Simulation summary

Calculations on tetragonal Ba2Hf3O9Sr in P4/mmm, tetragonal (at 1.5 GPa) with HSE06@PBE yield a theoretical minimum direct band gap of 5.661 eV.